Calculated properties

Calculations on ClFMg2O8Ru2 (#8) with DFT (PBEsol) (remark: doubtful: the cell and its end members may not have kept one structure) yield a MgRuO4F–MgRuO4Cl mixing energy (C2/m endmembers as reference) of 1.564 meV/atom.